Formula & System & Functional & Remark & Result \\
\hline
a-InGaZnO$_4$ (low density, 5.24 g/cc) & O atom (neighbours Zn at 2.07 Å (which has 4 O), Zn at 2.07 Å (4 O), In at 2.09 Å (4 O), In at 2.21 Å (5 O); 2.73 Å from the defect) at an O vacancy (charge +2; the missing O was bonded to 2 In, 1 Ga and 1 Zn; nearest metals Zn at 1.9 Å, Ga at 2.0 Å, In at 2.3 Å, In at 3.1 Å and In at 3.6 Å), 1 eV broadening applied, energy calibrant: measured ZnO peak & r²SCAN with a full core hole & not checked against measurements; a learned potential made the glass; includes a lasting rearrangement of the glass & O K-edge XAS peak cross-section (1st of 4 peaks) 1.03 Mb; X-ray absorption cross-section σ at the 2nd of 4 O K-edge peaks 0.53 Mb; O K-edge absorption cross section at the 3rd of 4 peaks 0.57 Mb; photoabsorption cross-section σ at O K-edge peak 4 of 4 0.51 Mb \\
Ga$_2$O$_3$ with an amorphous structure & O atom (neighbours Ga at 1.84 Å (which has 4 O), Ga at 1.90 Å (5 O), Ga at 2.01 Å (5 O)), no defects, quench #7, broadening = 1 eV, energy calibrated to expt. ZnO peak & r²SCAN with a full core hole & not checked against measurements; a learned potential made the glass & O K-edge XAS peak cross-section (1st of 4 peaks) 1.06 Mb; X-ray absorption cross-section σ at the 2nd of 4 O K-edge peaks 0.76 Mb; O K-edge absorption cross section at the 3rd of 4 peaks 0.92 Mb; photoabsorption cross-section σ at O K-edge peak 4 of 4 0.49 Mb \\
amorphous indium-zinc oxide (2:1 In:Zn) & O atom (neighbours Zn at 1.96 Å (which has 5 O), In at 2.12 Å (6 O), In at 2.17 Å (6 O), In at 2.42 Å (6 O)), no defects, quench #8, broadening = 1 eV, energy calibrated to expt. ZnO peak & r²SCAN with half a core hole & not checked against measurements; a learned potential made the glass & O K-edge XAS peak cross-section (1st of 4 peaks) 1.03 Mb; X-ray absorption cross-section σ at the 2nd of 4 O K-edge peaks 0.66 Mb; O K-edge absorption cross section at the 3rd of 4 peaks 1.11 Mb; photoabsorption cross-section σ at O K-edge peak 4 of 4 0.54 Mb \\
amorphous indium-gallium oxide (2:1 In:Ga) & O atom (neighbours Ga at 1.80 Å (which has 4 O), Ga at 1.85 Å (4 O), In at 2.24 Å (6 O); 1.92 Å from the defect) at an O vacancy (charge +2; the missing O was bonded to 3 Ga; nearest metals Ga at 2.2 Å, Ga at 2.5 Å, Ga at 2.6 Å, Ga at 2.8 Å and Ga at 3.1 Å), 1 eV broadening applied, energy calibrant: measured ZnO peak & LAK with a full core hole on r²SCAN geometries & not checked against measurements; a learned potential made the glass; the structure isn't a minimum in HSE06 & O K-edge XAS peak cross-section (1st of 4 peaks) 1.15 Mb; X-ray absorption cross-section σ at the 2nd of 4 O K-edge peaks 0.69 Mb; O K-edge absorption cross section at the 3rd of 4 peaks 0.45 Mb; photoabsorption cross-section σ at O K-edge peak 4 of 4 0.45 Mb \\
amorphous gallium-zinc oxide (1:5 Ga:Zn) & O atom (neighbours Ga at 1.87 Å (which has 5 O), Zn at 1.91 Å (4 O), Zn at 1.96 Å (4 O)), no defects, quench #1, broadening = 1 eV, energy calibrated to expt. ZnO peak & r²SCAN with half a core hole & not checked against measurements; a learned potential made the glass & O K-edge XAS peak cross-section (1st of 2 peaks) 1.24 Mb; X-ray absorption cross-section σ at the 2nd of 2 O K-edge peaks 0.89 Mb \\
amorphous indium-zinc oxide (1:2 In:Zn) & O atom (neighbours Zn at 1.90 Å (which has 4 O), Zn at 1.94 Å (4 O), Zn at 1.98 Å (4 O), Zn at 1.98 Å (4 O)), no defects, quench #5, broadening = 1 eV, energy calibrated to expt. ZnO peak & r²SCAN with a full core hole & not checked against measurements; a learned potential made the glass & maximum cross section σ$_{max}$ of the sole O K-edge absorption peak 1.30 Mb \\